Q: What does r2SCAN+rVV10 give for TiSn2S4Se2 (C2/m) (on the lattice of ZrSn2S4Se2)?
A: The mean distance to the nearest neighbour is 2.555 Å and the mean distance from the Ti site to its 6 nearest neighbours is 2.562 Å.